When CaCuPtO4 (space group C2/c, monoclinic) is calculated with r2SCAN, the shear modulus μ is 46.0 GPa, the modulus of elasticity is 123 GPa, the transverse contraction ratio is 0.34, the density ρ is 7.28 g/cm^3, the inverse volume compressibility is 120 GPa and the Ranganathan–Ostoja-Starzewski anisotropy index is 1.1.